ωB97M-V/SMD//B3LYP-D4 with 12 explicit outer waters predicts that aqueous [Mn(OH)3(H2O)3] (octahedral, quintet) has a ⟨Σq_IAO⟩ of the outer waters of -0.01 e.
ωB97M-V/SMD//B3LYP-D4 with 12 explicit outer waters predicts that NbO2(OH)3²⁻ (aq) (trigonal bipyramidal, singlet) has a ⟨Σq_IAO⟩ of the outer waters of -0.69 e.
ωB97M-V/SMD//B3LYP-D4 with 12 explicit outer waters gives the hydrated C6H12NO4⁻ ion in solution (singlet, protonated at alcohol O ×2; ligand, in any protonation state: bicinate) a ⟨Σq_IAO⟩ of the outer waters of -0.49 e.
ωB97M-V/SMD//B3LYP-D4 with 12 explicit outer waters predicts that [Ir(OH)3(H2O)3]+ in water (octahedral, doublet) has a ⟨Σq_IAO⟩ of the outer waters of 0.34 e.
ωB97M-V/SMD//B3LYP-D4 with 12 explicit outer waters predicts that water-solvated CH5N (singlet; ligand, in any protonation state: methylamine) has a ⟨Σq_IAO⟩ of the outer waters of -0.13 e.
ωB97M-V/SMD//B3LYP-D4 with 12 explicit outer waters predicts that the [Co(OH)4(H2O)2]⁻ anion in water (octahedral, singlet) has a ⟨Σq_IAO⟩ of the outer waters of -0.55 e.
ωB97M-V/SMD//B3LYP-D4 with 12 explicit outer waters predicts that the aqueous species Sc(OH)(H2O)5²⁺ (octahedral, singlet) has a ⟨Σq_IAO⟩ of the outer waters of 0.67 e.
ωB97M-V/SMD//B3LYP-D4 with 12 explicit outer waters predicts that the hydrated CH2N5⁻ ion in solution (singlet; ligand, in any protonation state: 5-aminotetrazolate) has a ⟨Σq_IAO⟩ of the outer waters of -0.39 e.
ωB97M-V/SMD//B3LYP-D4 with 12 explicit outer waters predicts that [Sc(OH)2(H2O)4]+ in water (octahedral, singlet) has a ⟨Σq_IAO⟩ of the outer waters of 0.39 e.
ωB97M-V/SMD//B3LYP-D4 with 12 explicit outer waters predicts that the aqueous [Sc(OH)3(H2O)3] complex (octahedral, singlet) has a ⟨Σq_IAO⟩ of the outer waters of 0.04 e.
ωB97M-V/SMD//B3LYP-D4 with 12 explicit outer waters gives C6H6NO2⁺(aq) (singlet, protonated at carboxyl O and ring N; ligand, in any protonation state: picolinate) a ⟨Σq_IAO⟩ of the outer waters of 0.20 e.
ωB97M-V/SMD//B3LYP-D4 with 12 explicit outer waters predicts that aqueous CHO2⁻ (singlet; ligand, in any protonation state: formate) has a ⟨Σq_IAO⟩ of the outer waters of -0.33 e.
ωB97M-V/SMD//B3LYP-D4 with 12 explicit outer waters gives aqueous C2H6NO2⁺ (singlet, protonated at amine N and carboxyl O; ligand, in any protonation state: glycinate) (remark: a structure keeps a stray imaginary mode) a ⟨Σq_IAO⟩ of the outer waters of 0.22 e.
ωB97M-V/SMD//B3LYP-D4 with 12 explicit outer waters gives aqueous CN⁻ (singlet; ligand, in any protonation state: cyanide) a ⟨Σq_IAO⟩ of the outer waters of -0.23 e.
ωB97M-V/SMD//B3LYP-D4 with 12 explicit outer waters predicts that the hydrated C2H2N3⁻ ion in solution (singlet; ligand, in any protonation state: 1,2,4-triazole) has a ⟨Σq_IAO⟩ of the outer waters of -0.40 e.
ωB97M-V/SMD//B3LYP-D4 with 12 explicit outer waters gives the aqueous species CeO(H2O)6²⁺ (pentagonal bipyramidal, singlet) a ⟨Σq_IAO⟩ of the outer waters of 0.62 e.
ωB97M-V/SMD//B3LYP-D4 with 12 explicit outer waters predicts that aqueous [SeO3(OH)]⁻ (tetrahedral, singlet) has a ⟨Σq_IAO⟩ of the outer waters of -0.20 e.
ωB97M-V/SMD//B3LYP-D4 with 12 explicit outer waters predicts that [Ir(OH)2(H2O)4]+ in water (octahedral, singlet) has a ⟨Σq_IAO⟩ of the outer waters of 0.22 e.
ωB97M-V/SMD//B3LYP-D4 with 12 explicit outer waters gives [CuO(H2O)4]+ in water (square pyramidal, triplet) a ⟨Σq_IAO⟩ of the outer waters of 0.35 e.
ωB97M-V/SMD//B3LYP-D4 with 12 explicit outer waters gives the hydrated C2H3O2S⁻ ion in solution (singlet, protonated at thiol S; ligand, in any protonation state: thioglycolate) a ⟨Σq_IAO⟩ of the outer waters of -0.35 e.
ωB97M-V/SMD//B3LYP-D4 with 12 explicit outer waters gives the [MnO3(OH)]⁻ anion in water (tetrahedral, doublet) (remark: a relaxation didn't converge) a ⟨Σq_IAO⟩ of the outer waters of -0.14 e.
ωB97M-V/SMD//B3LYP-D4 with 12 explicit outer waters predicts that aqueous C6H19N4⁺ (singlet, protonated at amine N; ligand, in any protonation state: triethylenetetramine) has a ⟨Σq_IAO⟩ of the outer waters of -0.14 e.
ωB97M-V/SMD//B3LYP-D4 with 12 explicit outer waters predicts that aqueous [MoO2(H2O)4]²⁺ (octahedral, singlet) has a ⟨Σq_IAO⟩ of the outer waters of 0.85 e.
ωB97M-V/SMD//B3LYP-D4 with 12 explicit outer waters gives the hydrated NO3⁻ ion in solution (singlet; ligand, in any protonation state: nitrate) a ⟨Σq_IAO⟩ of the outer waters of -0.23 e.
ωB97M-V/SMD//B3LYP-D4 with 12 explicit outer waters gives aqueous [Sc(H2O)7]³⁺ (capped octahedral, singlet) a ⟨Σq_IAO⟩ of the outer waters of 0.90 e.
ωB97M-V/SMD//B3LYP-D4 with 12 explicit outer waters gives [Ga(OH)2(H2O)4]+ in water (octahedral, singlet) a ⟨Σq_IAO⟩ of the outer waters of 0.27 e.
ωB97M-V/SMD//B3LYP-D4 with 12 explicit outer waters gives water-solvated C6H6O (singlet; ligand, in any protonation state: phenolate) a ⟨Σq_IAO⟩ of the outer waters of 0.01 e.
ωB97M-V/SMD//B3LYP-D4 with 12 explicit outer waters gives the hydrated C6H14NO3⁻ ion in solution (singlet, protonated at alcohol O ×2; ligand, in any protonation state: triethanolamine) a ⟨Σq_IAO⟩ of the outer waters of -0.51 e.
ωB97M-V/SMD//B3LYP-D4 with 12 explicit outer waters predicts that Pd(OH)6²⁻ (aq) (octahedral, singlet) has a ⟨Σq_IAO⟩ of the outer waters of -0.83 e.
ωB97M-V/SMD//B3LYP-D4 with 12 explicit outer waters predicts that aqueous [AsO(OH)2]⁻ (trigonal pyramidal, singlet) has a ⟨Σq_IAO⟩ of the outer waters of -0.41 e.
ωB97M-V/SMD//B3LYP-D4 with 12 explicit outer waters gives the hydrated C4H3O4⁻ ion in solution (singlet, protonated at carboxyl O; ligand, in any protonation state: maleate) a ⟨Σq_IAO⟩ of the outer waters of -0.25 e.
ωB97M-V/SMD//B3LYP-D4 with 12 explicit outer waters predicts that aqueous [NbO(OH)3(H2O)2] (octahedral, singlet) has a ⟨Σq_IAO⟩ of the outer waters of 0.10 e.